trigonal SiO2(10-10)/orthorhombic TaVO5(100) / r2SCAN+rVV10 / closest atomic contact across the interface: 1.61 Å
tetragonal NbP(001)/cubic CsH(100) / r2SCAN+rVV10 / closest atomic contact across the interface: 3.43 Å / interface dipole Δ: 1.47 eV
P63/mmc CuS(0001) on F-43m CdS(110) / r2SCAN+rVV10 / closest atomic contact across the interface: 2.32 Å / interface dipole Δ: 0.21 eV
I4/mmm Hf3Te2(001) on F-43m BN(100) / r2SCAN+rVV10 / closest atomic contact across the interface: 2.91 Å
I41md NbAs(001) on P-3m1 SrMg2N2(10-11) / r2SCAN+rVV10 / closest atomic contact across the interface: 2.80 Å / interface dipole Δ: 1.54 eV
Pn-3m SiC2N4(110) on P21/m ZrSe3(001) / r2SCAN+rVV10 / closest atomic contact across the interface: 3.35 Å
tetragonal TaAs(001)/tetragonal SnO(001) / r2SCAN+rVV10 / closest atomic contact across the interface: 3.48 Å
1T'-MoTe2(001)/monoclinic Ga2S3(010) / r2SCAN+rVV10 / closest atomic contact across the interface: 3.47 Å / interface dipole Δ: -0.17 eV
P-62m Pd2Ge(10-10) on R-3c AlF3(01-12) / r2SCAN+rVV10 / closest atomic contact across the interface: 2.38 Å / interface dipole Δ: -0.11 eV
Pn-3m SiC2N4(110) on Pnma GeSe(001) / r2SCAN+rVV10 / closest atomic contact across the interface: 3.18 Å
cubic SiC2N4(110)/cubic Cu3NbSe4(110) / r2SCAN+rVV10 / closest atomic contact across the interface: 1.94 Å
tetragonal NbAs(001)/cubic Sc2O3(100) / r2SCAN+rVV10 / closest atomic contact across the interface: 1.96 Å / interface dipole Δ: 0.41 eV
P4/mmm NbRu(101) on F-43m BAs(100) / r2SCAN+rVV10 / closest atomic contact across the interface: 2.08 Å / interface dipole Δ: -0.29 eV
tetragonal TaP(001)/cubic RbI(100) / r2SCAN+rVV10 / closest atomic contact across the interface: 3.52 Å / interface dipole Δ: 0.45 eV
I-4 Cu2ZnSnSe4(100) on P-4m2 InGaAs2(001) [zincblende (100)] / r2SCAN+rVV10 / closest atomic contact across the interface: 2.35 Å
tetragonal NbP(001)/orthorhombic Sr2Ta2O7(010) / r2SCAN+rVV10 / closest atomic contact across the interface: 3.05 Å / interface dipole Δ: 0.03 eV